Relaxed structures from a DFT study of a regular O atom near the interface of Al2O3 on cation-terminated In0.5Ga0.5As(001)

They can include metastable forms and reference structures, such as a clean host or a free molecule. Learned potentials proposed many of the starting structures, and made any amorphous part.

A reaction's end (Al58As48Ga28H3In28O98, charge +1), relaxed in r2SCAN:
263
Lattice="11.849 0 0 0 11.7451 0 0.4268 0.5867 31.418" pbc="T T T"
In 6.516 5.652 -0.002
In 0.515 0.093 0.095
Ga 9.091 3.124 0.06
O 7.914 10.624 0.136
Ga 2.768 3.236 0.264
In 6.104 0.075 0.502
In 11.316 6.775 0.542
Ga 8.974 9.261 0.833
Ga 2.912 9.159 0.885
As 4.404 4.748 1.515
As 7.675 1.81 1.652
As 10.234 4.69 1.684
As 7.556 7.459 1.739
As 1.703 1.668 1.849
As 10.585 10.724 1.867
As 1.563 7.515 1.954
As 4.426 10.614 2.039
In 0.071 3.228 3.148
In 5.955 3.277 3.085
Ga 9.046 0.34 3.206
Ga 3.127 6.067 3.232
Ga 8.887 6.065 3.281
In 6.035 8.966 3.305
Ga 3.032 0.354 3.428
In 0.11 9.155 3.43
As 7.669 10.542 4.632
As 4.496 1.807 4.727
As 10.33 1.819 4.703
As 1.712 4.628 4.661
As 7.529 4.63 4.718
As 4.372 7.587 4.742
As 10.309 7.566 4.701
As 1.722 10.589 4.857
In 6.066 0.248 6.147
In 0.117 6.124 6.147
In 11.905 0.337 6.214
Ga 3.07 3.213 6.183
Ga 8.948 3.214 6.187
In 5.998 6.139 6.209
Ga 8.978 9.073 6.157
Ga 3.064 9.079 6.251
As 10.346 4.672 7.622
As 7.607 7.632 7.638
As 10.328 10.545 7.628
As 4.455 10.557 7.65
As 7.62 1.727 7.653
As 1.701 1.769 7.657
As 4.406 4.67 7.662
As 1.679 7.6 7.654
Ga 3.064 0.277 9.101
Ga 8.984 0.259 9.116
In 6.02 3.205 9.121
In 11.933 3.217 9.131
Ga 3.049 6.137 9.112
Ga 8.992 6.156 9.08
In 6.017 9.081 9.143
In 11.918 9.079 9.108
As 1.672 10.559 10.547
As 4.418 1.741 10.575
As 10.352 1.718 10.585
As 1.67 4.713 10.579
As 7.632 4.702 10.554
As 4.425 7.574 10.58
As 10.348 7.587 10.58
As 7.626 10.544 10.588
In 6.058 0.309 12.042
Ga 3.039 3.234 12
Ga 8.997 3.235 12.014
Ga 3.011 9.046 11.972
Ga 8.971 9.043 12.034
In 11.946 0.256 12.082
In 6.055 6.146 12.082
In 11.945 6.153 12.103
As 4.401 10.508 13.355
As 1.664 1.828 13.482
As 7.637 1.824 13.494
As 10.364 4.645 13.549
As 4.42 4.658 13.488
As 10.322 10.487 13.499
As 7.66 7.594 13.578
As 1.675 7.659 13.555
Ga 3.082 0.279 14.739
Ga 8.999 0.299 14.883
Ga 3.061 6.129 14.928
In 5.992 9.145 14.894
In 5.974 3.2 15.014
In 11.939 3.224 15.106
Ga 9.024 6.072 15.063
In 11.812 8.999 15.073
As 1.62 10.71 16.197
As 4.503 1.472 16.326
As 7.468 10.773 16.297
As 4.507 7.566 16.375
As 10.375 1.587 16.488
As 7.655 4.548 16.523
As 1.776 4.721 16.481
As 10.384 7.443 16.68
Ga 2.913 9.062 17.395
Ga 8.765 9.122 17.489
Ga 3.076 2.918 17.612
In 6.434 6.454 17.78
In 0.438 0.493 17.997
Ga 8.893 2.831 17.995
O 1.535 8.017 18.138
In 6.102 0.402 18.268
In 0.503 6.2 18.297
O 7.391 8.172 18.388
O 1.628 2.133 18.572
O 7.868 1.507 18.917
O 4.351 3.342 18.922
H 9.664 3.713 19.012
O 2.835 10.036 19.074
O 8.763 10.179 19.111
O 3.378 6.03 19.49
O 4.358 0.713 19.589
Al 1.375 9.008 19.569
O 5.748 10.259 19.671
O 0.744 4.632 19.757
Al 4.595 4.852 19.76
O 6.088 5.843 19.774
Al 7.241 9.309 19.754
O 11.525 9.347 19.827
O 11.681 11.774 19.932
Al 1.172 2.964 20.058
Al 10.214 10.648 20.108
Al 4.065 10.799 20.13
O 11.806 6.964 20.461
Al 4.403 2.263 20.551
Al 8.048 1.492 20.734
O 11.493 2.515 20.827
O 6.307 2.219 20.888
O 2.284 8.333 20.932
Al 3.119 6.826 20.972
O 9.608 0.501 21.104
O 2.627 2.937 21.069
Al 0.49 5.523 21.239
O 7.226 8.222 21.197
O 4.783 4.04 21.348
Al 6.225 6.725 21.338
Al 11.037 8.348 21.325
O 9.621 9.547 21.399
O 8.602 3.115 21.496
Al 11.456 0.844 21.599
O 3.217 10.634 21.787
Al 10.33 3.305 21.948
Al 6.739 3.713 21.887
O 7.379 11.947 21.914
O 2.156 5.674 21.987
O 4.575 6.936 21.959
O 4.334 1.224 22.158
O 11.009 4.927 22.257
O 6.959 5.461 22.349
O 1.271 0.934 22.37
Al 3.105 4.08 22.412
O 9.94 7.407 22.486
Al 8.533 8.564 22.485
O 0.363 9.051 22.517
Al 2.181 9.26 22.452
Al 6.016 1.116 22.586
Al 9.012 11.51 22.792
Al 2.902 12.129 22.789
O 10.895 11.455 23.02
O 11.037 2.354 23.271
O 6.545 2.729 23.345
Al 10.31 6.043 23.507
O 1.638 3.746 23.587
O 2.912 8.104 23.612
O 4.208 4.739 23.671
O 8.59 9.979 23.66
Al 1.058 2.064 23.776
Al 3.837 6.551 23.761
O 7.669 7.698 23.848
Al 11.823 10.223 23.805
O 8.868 1.179 23.944
Al 7.291 6.004 24.038
O 1.803 10.331 24.064
O 8.975 5.189 24.246
O 2.817 1.282 24.342
O 6.203 0.489 24.363
O 11.742 6.353 24.538
Al 7.364 1.807 24.575
Al 1.2 5.103 24.698
O 5.326 6.827 24.672
Al 10.333 1.699 24.893
Al 2.419 8.977 25.071
Al 8.223 8.95 25.081
O 12.111 1.455 25.232
Al 5.08 4.612 25.209
O 2.659 5.927 25.19
O 11.024 9.57 25.24
O 6.829 4.807 25.26
O 6.393 9.56 25.384
O 9.516 7.563 25.625
Al 8.561 4.174 25.728
O 10.253 3.367 25.813
Al 11.418 7.791 25.771
Al 5.408 8.171 25.82
Al 6.114 11.248 25.829
Al 3.725 1.443 25.856
O 4.654 3.007 25.944
O 7.846 2.542 26.049
O 1.264 8.338 26.21
O 3.749 8.736 26.189
O 9.763 0.525 26.281
O 1.057 4.293 26.282
O 4.599 11.786 26.513
O 8.595 9.726 26.684
Al 10.293 10.544 26.665
Al 0.777 1.021 26.818
Al 2.679 5.063 26.936
O 4.561 5.344 26.858
O 2.425 1.46 27.1
Al 11.468 3.625 27.08
Al 9.387 6.706 27.149
O 6.53 7.52 27.074
O 12.098 11.161 27.067
O 6.982 12.034 27.22
O 8.741 5.091 27.283
O 11.154 6.768 27.317
Al 8.463 1.322 27.364
Al 2.634 8.082 27.559
Al 4.881 3.636 27.722
O 1.993 6.418 27.842
O 11.601 2.039 27.88
Al 7.473 8.942 27.938
Al 5.574 6.345 28.112
O 3.125 3.785 28.179
O 10.799 9.472 28.236
Al 5.414 12.026 28.344
O 4.932 2.048 28.429
O 4.151 7.54 28.424
O 5.884 9.787 28.378
O 8.701 2.692 28.531
O 6.245 4.639 28.49
Al 0.42 6.153 28.485
O 8.774 7.548 28.509
Al 0.389 10.387 28.612
Al 3.116 1.909 28.732
Al 7.985 4.25 28.724
O 11.792 4.467 28.669
O 1.966 9.493 28.683
O 9.28 12.098 28.841
O 3.708 11.865 29.136
Al 10.672 1.339 29.251
Al 5.157 8.574 29.426
Al 9.702 8.746 29.382
O 8.217 9.655 29.442
O 6.194 7.158 29.727
O 11.795 11.712 29.746
Al 3.021 10.444 29.772
Al 8.059 11.319 29.811
O 1.754 2.064 29.9
O 6.485 12.079 29.867
Al 0.683 3.464 29.982
O 0.625 6.691 30.144
O 8.34 4.785 30.428
O 10.927 2.653 30.549
H 1.19 5.884 30.528
O 4.171 9.36 30.615
H 4.207 3.142 30.706
O 1.605 4.565 31.003
O 10.395 8.711 30.999
O 2.135 10.741 31.261

A reaction's end (Al58As48Ga28H3In28O98, charge +1), relaxed in HSE06:
263
Lattice="11.849 0 0 0 11.7451 0 0.4268 0.5867 31.418" pbc="T T T"
Ga 9.062 3.06 0.022
In 6.526 5.632 0.006
In 11.764 7.218 0.04
In 0.509 0.106 0.05
O 7.877 10.62 0.099
Ga 2.672 3.261 0.213
In 6.142 0.076 0.441
Ga 8.987 9.341 0.827
Ga 2.983 9.219 0.86
H 11.212 5.338 0.973
As 4.428 4.688 1.497
As 7.664 1.797 1.663
As 7.606 7.467 1.699
As 1.731 1.632 1.831
As 10.206 4.513 1.771
As 1.624 7.542 1.924
As 10.579 10.805 1.884
As 4.497 10.635 2.035
In 5.969 3.263 3.096
Ga 9.036 0.359 3.245
In 0.108 3.101 3.204
Ga 3.201 5.989 3.206
Ga 8.93 6.129 3.268
In 6.07 8.935 3.278
Ga 3.064 0.345 3.419
In 0.081 9.184 3.379
As 1.715 4.616 4.641
As 7.664 10.527 4.638
As 4.514 1.801 4.736
As 7.573 4.64 4.684
As 4.376 7.58 4.709
As 10.354 7.579 4.705
As 10.33 1.79 4.767
As 1.735 10.56 4.822
In 0.142 6.115 6.144
In 6.075 0.238 6.156
In 11.929 0.292 6.222
Ga 3.081 3.213 6.182
Ga 8.958 3.232 6.208
In 6.015 6.129 6.178
Ga 3.071 9.065 6.241
Ga 8.988 9.075 6.162
As 1.705 1.76 7.648
As 10.366 4.684 7.63
As 7.607 7.625 7.626
As 4.461 10.547 7.645
As 10.342 10.53 7.643
As 7.622 1.728 7.654
As 4.429 4.672 7.65
As 1.689 7.593 7.654
Ga 3.07 0.272 9.101
Ga 8.992 0.26 9.12
In 6.024 3.202 9.123
In 11.943 3.209 9.129
Ga 3.067 6.133 9.113
Ga 8.996 6.159 9.086
In 6.024 9.075 9.137
In 11.93 9.065 9.119
As 4.426 1.738 10.575
As 10.364 1.719 10.587
As 1.676 4.707 10.575
As 7.631 4.7 10.555
As 4.438 7.575 10.582
As 10.354 7.585 10.587
As 7.625 10.542 10.584
As 1.674 10.556 10.55
In 6.06 0.304 12.044
Ga 3.043 3.228 12.005
Ga 9.001 3.233 12.018
Ga 3.018 9.045 11.979
Ga 8.973 9.044 12.04
In 11.952 0.255 12.085
In 6.061 6.144 12.086
In 11.952 6.147 12.102
As 4.408 10.511 13.364
As 1.664 1.823 13.49
As 7.635 1.819 13.494
As 10.37 4.646 13.548
As 4.427 4.657 13.488
As 10.329 10.491 13.5
As 7.658 7.594 13.581
As 1.673 7.656 13.556
Ga 3.084 0.277 14.759
Ga 8.998 0.296 14.892
Ga 3.065 6.127 14.934
In 5.995 9.145 14.901
In 5.977 3.202 15.013
In 11.939 3.226 15.105
Ga 9.028 6.073 15.067
In 11.818 9.007 15.072
As 1.612 10.713 16.218
As 4.514 1.481 16.337
As 7.466 10.769 16.307
As 4.508 7.57 16.378
As 10.375 1.598 16.488
As 7.647 4.555 16.523
As 1.774 4.716 16.483
As 10.397 7.444 16.675
Ga 2.907 9.059 17.414
Ga 8.766 9.111 17.495
Ga 3.076 2.918 17.631
In 6.422 6.451 17.794
In 0.423 0.508 18.009
Ga 8.873 2.826 18.001
O 1.534 8.01 18.155
In 6.095 0.398 18.278
In 0.509 6.199 18.297
O 7.383 8.168 18.381
O 1.625 2.136 18.58
O 7.851 1.501 18.922
O 4.341 3.343 18.945
H 9.64 3.716 19.018
O 2.837 10.022 19.089
O 8.767 10.16 19.114
O 3.381 6.029 19.514
O 4.358 0.71 19.595
Al 1.374 8.992 19.591
Al 7.236 9.303 19.747
O 5.75 10.267 19.664
O 0.739 4.636 19.754
Al 4.588 4.847 19.789
O 6.075 5.842 19.78
O 11.529 9.351 19.841
O 11.663 11.776 19.927
Al 1.174 2.971 20.066
Al 10.21 10.644 20.119
Al 4.063 10.799 20.14
O 11.816 6.971 20.46
Al 4.399 2.258 20.569
Al 8.038 1.486 20.741
O 11.493 2.509 20.815
O 6.299 2.216 20.892
O 2.295 8.332 20.948
Al 3.121 6.823 20.995
O 9.598 0.496 21.104
O 2.621 2.945 21.086
Al 0.486 5.526 21.236
O 7.218 8.216 21.183
Al 6.221 6.72 21.348
Al 11.035 8.349 21.329
O 4.779 4.033 21.373
O 9.617 9.543 21.402
O 8.595 3.105 21.488
Al 11.449 0.847 21.607
O 3.216 10.635 21.795
Al 10.322 3.292 21.928
Al 6.736 3.696 21.896
O 7.375 11.945 21.917
O 2.146 5.673 21.989
O 4.577 6.938 21.981
O 4.334 1.212 22.163
O 10.989 4.917 22.221
O 6.962 5.445 22.339
O 1.27 0.934 22.375
Al 3.094 4.093 22.429
O 9.921 7.396 22.462
Al 8.519 8.556 22.477
O 0.367 9.052 22.515
Al 2.183 9.262 22.463
Al 6.015 1.106 22.596
Al 9.009 11.498 22.79
Al 2.899 12.128 22.801
O 10.893 11.447 23.007
O 11.031 2.34 23.247
O 6.556 2.706 23.346
Al 10.312 6.033 23.474
O 1.63 3.757 23.605
O 2.902 8.105 23.628
O 8.569 9.966 23.649
O 4.175 4.769 23.69
Al 1.055 2.074 23.768
Al 3.825 6.569 23.784
O 7.617 7.69 23.818
Al 11.83 10.227 23.795
O 8.873 1.163 23.946
Al 7.325 5.983 24.018
O 1.807 10.329 24.062
O 8.985 5.18 24.233
O 2.821 1.292 24.347
O 6.2 0.474 24.371
O 11.77 6.363 24.444
Al 7.367 1.782 24.578
Al 1.205 5.112 24.724
O 5.275 6.811 24.748
Al 10.333 1.7 24.892
Al 8.184 8.947 25.072
Al 2.41 8.979 25.085
O 12.11 1.483 25.221
Al 5.054 4.703 25.239
O 6.82 4.809 25.235
O 11.041 9.561 25.218
O 2.647 5.942 25.258
O 6.364 9.555 25.391
O 9.484 7.577 25.544
Al 8.549 4.152 25.708
Al 11.412 7.776 25.694
O 10.248 3.369 25.797
Al 6.107 11.243 25.848
Al 3.723 1.487 25.863
Al 5.4 8.17 25.884
O 7.85 2.528 26.043
O 4.635 3.063 25.962
O 1.256 8.316 26.212
O 3.732 8.767 26.214
O 9.773 0.518 26.277
O 1.042 4.322 26.314
O 4.609 11.837 26.538
O 8.6 9.715 26.666
Al 10.296 10.522 26.652
Al 0.771 1.068 26.812
O 4.537 5.379 26.916
Al 2.628 5.113 27.013
Al 9.375 6.668 27.042
O 12.129 11.194 27.024
O 2.422 1.499 27.107
Al 11.434 3.673 27.09
O 11.138 6.587 27.06
O 6.563 7.495 27.091
O 8.716 5.065 27.248
O 6.976 12.056 27.215
Al 8.477 1.308 27.361
Al 2.611 8.092 27.578
Al 4.857 3.679 27.727
O 11.589 2.078 27.87
O 1.926 6.458 27.991
Al 7.62 8.865 27.998
Al 5.593 6.348 28.129
O 3.106 3.818 28.209
O 10.831 9.481 28.161
Al 5.425 12.123 28.336
Al 12.114 6.213 28.441
O 4.165 7.577 28.416
O 6.057 9.731 28.439
O 4.918 2.105 28.464
O 8.749 2.691 28.525
O 6.256 4.636 28.485
O 8.865 7.49 28.45
Al 12.233 10.425 28.563
Al 3.095 1.959 28.738
Al 7.994 4.241 28.703
O 11.752 4.507 28.694
O 1.954 9.51 28.702
O 9.261 12.085 28.828
O 3.717 11.901 29.137
Al 10.635 1.365 29.216
Al 9.973 8.536 29.395
Al 5.205 8.577 29.419
O 8.432 9.536 29.482
O 11.462 7.234 29.673
O 11.804 11.752 29.706
O 6.179 7.122 29.756
Al 3.034 10.471 29.75
Al 8.07 11.193 29.753
O 6.515 12.053 29.829
O 1.738 2.119 29.914
Al 0.656 3.529 30.002
O 8.325 4.752 30.43
O 10.902 2.654 30.541
O 4.19 9.386 30.583
H 4.167 3.21 30.683
O 1.509 4.602 31.079
O 10.514 8.985 31.079
O 2.138 10.737 31.248

A reaction's end (Al58As48Ga28H3In28O98, charge +1), relaxed in HSE06:
263
Lattice="11.849 0 0 0 11.7451 0 0.4268 0.5867 31.418" pbc="T T T"
In 6.504 5.662 0.024
In 0.521 0.1 0.097
Ga 9.078 3.098 0.063
O 7.906 10.61 0.116
Ga 2.678 3.296 0.224
In 6.139 0.055 0.482
In 11.415 6.671 0.458
Ga 8.994 9.282 0.834
Ga 2.952 9.188 0.858
As 4.41 4.721 1.515
As 7.663 1.807 1.66
As 10.246 4.678 1.674
As 7.566 7.471 1.742
As 1.712 1.677 1.839
As 1.593 7.509 1.879
As 10.586 10.758 1.878
As 4.459 10.622 2.04
In 0.076 3.216 3.141
In 5.953 3.27 3.094
Ga 9.051 0.356 3.224
Ga 3.148 6.058 3.21
Ga 8.899 6.072 3.266
In 6.044 8.959 3.308
Ga 3.037 0.357 3.415
In 0.104 9.137 3.375
As 1.711 4.635 4.644
As 7.668 10.544 4.634
As 4.5 1.802 4.73
As 10.34 1.829 4.715
As 7.537 4.631 4.707
As 4.372 7.587 4.735
As 10.326 7.566 4.689
As 1.717 10.564 4.819
In 6.069 0.247 6.149
In 0.125 6.125 6.139
In 11.914 0.319 6.191
Ga 3.068 3.218 6.175
Ga 8.951 3.223 6.193
In 6.001 6.136 6.195
Ga 3.061 9.078 6.243
Ga 8.987 9.075 6.15
As 1.696 1.762 7.641
As 10.355 4.681 7.622
As 7.606 7.631 7.626
As 10.338 10.546 7.623
As 4.457 10.556 7.644
As 7.617 1.729 7.652
As 4.413 4.672 7.655
As 1.677 7.6 7.652
Ga 3.063 0.278 9.095
Ga 8.987 0.26 9.112
In 6.019 3.206 9.117
In 11.935 3.212 9.12
Ga 3.052 6.138 9.11
Ga 8.993 6.159 9.079
In 6.019 9.08 9.132
In 11.921 9.08 9.106
As 1.67 10.56 10.547
As 4.421 1.741 10.572
As 10.359 1.72 10.582
As 1.667 4.708 10.573
As 7.627 4.702 10.552
As 4.432 7.577 10.578
As 10.352 7.591 10.579
As 7.622 10.543 10.582
In 6.056 0.307 12.038
Ga 3.039 3.231 12
Ga 8.997 3.234 12.011
Ga 3.014 9.048 11.973
Ga 8.97 9.044 12.034
In 11.948 0.257 12.079
In 6.056 6.147 12.079
In 11.946 6.153 12.094
As 4.405 10.512 13.361
As 1.662 1.822 13.487
As 7.633 1.819 13.492
As 10.367 4.649 13.543
As 4.425 4.658 13.485
As 10.326 10.491 13.497
As 7.655 7.593 13.578
As 1.671 7.656 13.553
Ga 3.082 0.276 14.756
Ga 8.997 0.296 14.889
Ga 3.063 6.127 14.929
In 5.992 9.145 14.895
In 5.976 3.202 15.006
In 11.937 3.227 15.096
Ga 9.025 6.071 15.062
In 11.816 9.007 15.065
As 1.612 10.71 16.216
As 4.514 1.481 16.334
As 7.466 10.765 16.306
As 4.508 7.568 16.375
As 10.374 1.6 16.484
As 7.646 4.552 16.521
As 1.773 4.713 16.481
As 10.396 7.442 16.671
Ga 2.907 9.056 17.411
Ga 8.766 9.106 17.492
Ga 3.077 2.916 17.628
In 6.421 6.449 17.789
In 0.423 0.51 17.999
Ga 8.875 2.828 17.998
O 1.537 8.005 18.157
In 6.098 0.396 18.27
In 0.505 6.195 18.288
O 7.384 8.162 18.383
O 1.628 2.132 18.583
O 7.854 1.5 18.921
O 4.341 3.34 18.948
H 9.641 3.716 19.02
O 2.841 10.018 19.09
O 8.77 10.153 19.116
O 3.384 6.026 19.518
O 4.365 0.706 19.597
Al 1.379 8.989 19.59
Al 7.237 9.299 19.746
O 5.751 10.259 19.669
O 0.742 4.632 19.754
Al 4.591 4.845 19.788
O 6.079 5.838 19.781
O 11.535 9.347 19.847
O 11.666 11.772 19.921
Al 1.178 2.968 20.066
Al 10.215 10.638 20.114
Al 4.067 10.794 20.139
O 11.816 6.967 20.465
Al 4.404 2.257 20.566
Al 8.045 1.484 20.737
O 11.5 2.504 20.824
O 6.306 2.216 20.893
Al 3.123 6.82 20.996
O 2.296 8.329 20.952
O 9.605 0.492 21.104
O 2.623 2.941 21.091
Al 0.49 5.521 21.234
O 7.223 8.212 21.186
Al 6.226 6.717 21.345
Al 11.04 8.345 21.331
O 4.782 4.032 21.374
O 9.623 9.542 21.406
O 8.604 3.102 21.493
Al 11.457 0.836 21.597
O 3.219 10.633 21.799
Al 10.33 3.286 21.937
Al 6.742 3.696 21.894
O 7.381 11.943 21.914
O 2.149 5.669 21.995
O 4.581 6.936 21.982
O 4.341 1.214 22.164
O 11 4.912 22.229
O 6.968 5.445 22.342
O 1.273 0.929 22.377
Al 3.1 4.089 22.431
O 9.927 7.394 22.468
Al 8.525 8.554 22.477
O 0.368 9.046 22.523
Al 2.185 9.261 22.465
Al 6.022 1.106 22.591
Al 9.014 11.494 22.783
Al 2.906 12.132 22.795
O 10.899 11.446 23.011
O 11.04 2.343 23.263
O 6.56 2.708 23.345
Al 10.319 6.028 23.475
O 1.637 3.751 23.617
O 2.905 8.101 23.628
O 4.181 4.768 23.692
O 8.579 9.965 23.65
Al 1.057 2.066 23.773
Al 3.837 6.569 23.777
O 7.628 7.689 23.824
Al 11.831 10.223 23.798
O 8.878 1.157 23.94
Al 7.336 5.982 24.019
O 1.805 10.323 24.071
O 8.995 5.179 24.241
O 2.823 1.289 24.345
O 6.211 0.473 24.368
O 11.768 6.362 24.462
Al 7.376 1.783 24.571
Al 1.209 5.113 24.723
O 5.283 6.818 24.743
Al 10.335 1.682 24.89
Al 8.197 8.948 25.072
Al 2.413 8.972 25.085
O 12.115 1.462 25.232
Al 5.066 4.692 25.235
O 6.83 4.813 25.241
O 11.045 9.562 25.231
O 2.653 5.939 25.261
O 6.382 9.558 25.399
O 9.488 7.582 25.558
Al 8.558 4.155 25.719
Al 11.415 7.779 25.698
O 10.249 3.349 25.8
Al 6.115 11.249 25.848
Al 3.728 1.484 25.862
Al 5.403 8.176 25.876
O 7.855 2.528 26.035
O 4.64 3.06 25.958
O 1.263 8.309 26.215
O 3.738 8.768 26.211
O 9.772 0.507 26.278
O 1.033 4.342 26.324
O 4.615 11.837 26.527
O 8.614 9.712 26.677
Al 10.304 10.521 26.667
Al 0.78 1.018 26.815
O 4.552 5.376 26.909
Al 2.659 5.11 26.998
O 2.421 1.484 27.102
Al 11.453 3.598 27.071
O 11.135 6.64 27.103
Al 9.365 6.698 27.065
O 6.566 7.503 27.087
O 12.109 11.156 27.064
O 6.987 12.049 27.223
O 8.726 5.085 27.257
Al 8.48 1.318 27.363
Al 2.623 8.101 27.579
Al 4.867 3.672 27.729
O 11.59 2.019 27.867
O 1.944 6.455 27.994
Al 7.557 8.903 27.969
Al 5.597 6.352 28.132
O 3.111 3.813 28.191
O 10.844 9.436 28.233
Al 5.427 12.104 28.342
Al 12.159 6.104 28.371
O 4.165 7.562 28.41
O 5.984 9.75 28.394
O 4.922 2.096 28.455
O 8.703 2.698 28.516
O 6.254 4.646 28.496
O 8.842 7.516 28.481
Al 0.394 10.398 28.614
Al 3.1 1.947 28.736
Al 7.992 4.254 28.712
O 11.752 4.432 28.666
O 1.971 9.504 28.701
O 9.281 12.099 28.84
O 3.72 11.895 29.121
Al 10.677 1.334 29.251
Al 5.187 8.581 29.414
Al 9.828 8.645 29.424
O 8.336 9.599 29.458
O 6.19 7.147 29.746
O 11.809 11.72 29.746
O 11.326 6.809 29.797
Al 3.043 10.475 29.758
Al 8.072 11.263 29.784
O 1.737 2.099 29.903
H 10.593 6.193 29.947
O 6.506 12.066 29.851
Al 0.662 3.499 30.018
O 8.386 4.812 30.41
O 10.907 2.648 30.55
O 4.192 9.384 30.585
H 4.149 3.237 30.67
O 1.505 4.616 31.052
O 10.449 8.773 31.091
O 2.173 10.778 31.25
